First-principles data

wurtzite ZnO (space group P63mc), Mn on Zn's site, charge +1, spin 2, about Cs symmetry, nucleus: Mn with 4 O at 1.88 to 1.94 Å, part of the defect and with the most spin by HSE06 hybrid DFT (remark: not checked against measurements) → ⁵⁵Mn quadrupole coupling constant CQ -57.7 MHz, quadrupolar asymmetry parameter ηQ 0.04
InGaZnO4 (space group P2/m), Mn on Ga's site, Ga and Zn ordered in rows, charge +2, spin 1, about Cs symmetry, nucleus: Mn with 5 O at 1.67 to 2.09 Å, part of the defect and with the most spin by HSE06 hybrid DFT (remark: not checked against measurements) → ⁵⁵Mn quadrupole coupling constant CQ -53.2 MHz, quadrupolar asymmetry parameter ηQ 0.29
diamond cubic Si (space group Fd3̄m, no. 227), Mnᵢ defect, charge +1, spin 2, about C3v symmetry, nucleus: Mn with 10 Si at 2.40 to 2.78 Å, part of the defect and with the most spin by DD-PBE0 on HSE06 geometries (remark: not checked against measurements) → ⁵⁵Mn quadrupole coupling constant CQ -44.8 MHz